CaO(110) with a Cu(001) overlayer / r²SCAN+rVV10 with HSE06 band edges / electron injection barrier 2.15 eV
film of NbSi₂ on InAs(110) / r²SCAN with HSE06 band edges (remark: this method failed a lab check: a barrier's change between two contacts on one III–V crystal; this method failed a lab check: a barrier's change between two nitrides or other such compounds on Si or Ge) / electron injection barrier -0.425 eV / hole injection barrier 0.674 eV
Hf₃Si₂(110)/tetragonal ZrO₂(101) contact, coincidence cell 3 / r²SCAN+rVV10 with HSE06 band edges (remark: this method failed a lab check: a barrier's change between two metals on one substrate) / electron injection barrier 0.953 eV / hole injection barrier 4.74 eV
CuPd(110) on HfO2(111) (baddeleyite structure) / r²SCAN+rVV10 with HSE06 band edges / electron injection barrier 2.23 eV
bcc W(110)/AlGa₃N₄(010) [wurtzite (11-20)] contact / r²SCAN+rVV10 with HSE06 band edges (remark: this method failed a lab check: a barrier's change between two metals on one substrate) / electron injection barrier 1.38 eV / hole injection barrier 2.35 eV
Ti₃AlC₂(0001)/InGaSb₂(100) [zincblende (110)] contact / r²SCAN+rVV10 with HSE06 band edges (remark: this method failed a lab check: a barrier's change between two metals on one substrate) / electron injection barrier -0.153 eV / hole injection barrier 0.265 eV
PtSe₂(0001)/cubic GeTe(111) contact / r²SCAN+rVV10 with HSE06 band edges (remark: this method failed a lab check: a barrier's change between two metals on one substrate) / electron injection barrier 0.384 eV / hole injection barrier -0.102 eV
SnO₂(110) with a Sn(100) overlayer / r²SCAN+rVV10 with HSE06 band edges / electron injection barrier -0.269 eV
NbGa₃(101)/hexagonal CdSe(112̄0) contact / r²SCAN+rVV10 with HSE06 band edges (remark: this method failed a lab check: a barrier's change between two metals on one substrate) / electron injection barrier -0.188 eV / hole injection barrier 1.65 eV
Ag₃Sn(001)/ScAlN₂(100) [wurtzite (11-20)] contact / r²SCAN+rVV10 with HSE06 band edges (remark: this method failed a lab check: a barrier's change between two metals on one substrate) / electron injection barrier 2.61 eV / hole injection barrier 1.60 eV
Au(111)/PrNbO₄(221̄) contact / r²SCAN+rVV10 with HSE06 band edges (remark: this method failed a lab check: a barrier's change between two metals on one substrate; 4f levels left out) / electron injection barrier 2.13 eV / hole injection barrier 3.11 eV
Au(111)/Te₃SeO₈(001) contact / r²SCAN+rVV10 with HSE06 band edges (remark: this method failed a lab check: a barrier's change between two metals on one substrate) / electron injection barrier 1.62 eV / hole injection barrier 2.30 eV
Im-3m K(111) on R-3m RbLaO2(0001), fit 2 / r²SCAN+rVV10 with HSE06 band edges (remark: this method failed a lab check: a barrier's change between two metals on one substrate) / electron injection barrier 1.54 eV / hole injection barrier 3.20 eV
Ni₃Si(111)/MoSe₂(0001) contact / r²SCAN+rVV10 with HSE06 band edges (remark: this method failed a lab check: a barrier's change between two metals on one substrate) / electron injection barrier 0.519 eV / hole injection barrier 0.883 eV
film of ScSi on CdTe(001) / r²SCAN with HSE06 band edges (remark: this method failed a lab check: a barrier's change between two contacts on one III–V crystal; this method failed a lab check: a barrier's change between two nitrides or other such compounds on Si or Ge) / electron injection barrier 0.219 eV / hole injection barrier 1.02 eV
HfGeO₄(001) with a Ni(111) overlayer / r²SCAN+rVV10 with HSE06 band edges / electron injection barrier 2.25 eV
CaO(001) with a Cr(110) overlayer / r²SCAN+rVV10 with HSE06 band edges / electron injection barrier 2.01 eV
I41md NbAs(001) on F-43m BAs(110) / r²SCAN+rVV10 with HSE06 band edges (remark: this method failed a lab check: a barrier's change between two metals on one substrate) / electron injection barrier 1.50 eV / hole injection barrier 0.251 eV
film of Er₃Si₅ on CdTe(001) / r²SCAN with HSE06 band edges (remark: this method failed a lab check: a barrier's change between two contacts on one III–V crystal; this method failed a lab check: a barrier's change between two nitrides or other such compounds on Si or Ge; 4f levels left out) / electron injection barrier 0.00867 eV / hole injection barrier 1.23 eV
TaNi₃(001)/BiOF(001) contact / r²SCAN+rVV10 with HSE06 band edges (remark: this method failed a lab check: a barrier's change between two metals on one substrate) / electron injection barrier 0.798 eV / hole injection barrier 3.40 eV
P63/mmc Ta2AlC(0001) on I-42d AgGaSe2(103) / r²SCAN+rVV10 with HSE06 band edges (remark: this method failed a lab check: a barrier's change between two metals on one substrate) / electron injection barrier 0.0795 eV / hole injection barrier 1.31 eV
Im-3m Fe(110) on F-43m AlP(110) / r²SCAN+rVV10 with HSE06 band edges (remark: this method failed a lab check: a barrier's change between two metals on one substrate) / electron injection barrier 0.567 eV / hole injection barrier 1.70 eV
film of Sr on GaAs(110) / r²SCAN with HSE06 band edges (remark: this method failed a lab check: a barrier's change between two contacts on one III–V crystal; this method failed a lab check: a barrier's change between two nitrides or other such compounds on Si or Ge) / electron injection barrier 0.437 eV / hole injection barrier 0.788 eV
Pt(111)/NiPS₃(001) contact / r²SCAN+rVV10 with HSE06 band edges (remark: this method failed a lab check: a barrier's change between two metals on one substrate) / electron injection barrier 1.51 eV / hole injection barrier 1.48 eV
Nb₄AlC₃(0001)/AlGaAs₂(100) [zincblende (110)] contact / r²SCAN+rVV10 with HSE06 band edges (remark: this method failed a lab check: a barrier's change between two metals on one substrate) / electron injection barrier 0.581 eV / hole injection barrier 1.17 eV
Ti₄O₅(101)/BaSb₂O₆(101̄1) contact / r²SCAN+rVV10 with HSE06 band edges (remark: this method failed a lab check: a barrier's change between two metals on one substrate) / electron injection barrier 0.591 eV / hole injection barrier 4.27 eV
polar orthorhombic hafnia-structured HfO₂(110) with a Ni(111) overlayer / r²SCAN+rVV10 with HSE06 band edges / electron injection barrier 2.86 eV; vs experiment: Ni on HfO2: Schottky barrier for electrons 3.4 eV (ALD film on (100) Si, internal photoemission)
Ni₂In₃(011̄1)/tetragonal BaTiO₃(100) contact / r²SCAN+rVV10 with HSE06 band edges (remark: this method failed a lab check: a barrier's change between two metals on one substrate) / electron injection barrier 0.122 eV / hole injection barrier 3.16 eV
Au(110)/LiO(101̄0) contact / r²SCAN+rVV10 with HSE06 band edges (remark: this method failed a lab check: a barrier's change between two metals on one substrate) / electron injection barrier 3.06 eV / hole injection barrier 1.30 eV
Re(0001)/trigonal GeO₂(101̄1) contact / r²SCAN+rVV10 with HSE06 band edges (remark: this method failed a lab check: a barrier's change between two metals on one substrate) / electron injection barrier 1.23 eV / hole injection barrier 4.20 eV
ZrSi₂(010)/Ca₃SiO(100) contact / r²SCAN+rVV10 with HSE06 band edges (remark: this method failed a lab check: a barrier's change between two metals on one substrate) / electron injection barrier 0.911 eV / hole injection barrier -0.358 eV
Fm-3m TaN(100) on I-42d AgInTe2(110), fit 2 / r²SCAN+rVV10 with HSE06 band edges (remark: this method failed a lab check: a barrier's change between two metals on one substrate) / electron injection barrier 0.198 eV / hole injection barrier 0.599 eV